- C substituting for Si at the (011) twin boundary in C54 TiSi2, 3.53 solute atoms per nm², with a the shortest axis and c the longest: r2SCAN + Landauer transport (remark: this method missed its lab check on pure metals' clean boundaries) solute contribution to the specific grain boundary resistance 0.174 fΩ m², ASR (area-specific resistance) 0.997 fΩ m², mean electron reflection probability 37.9 %, ballistic Landauer conductance per unit area 0.3801 ×10¹⁵ S/m²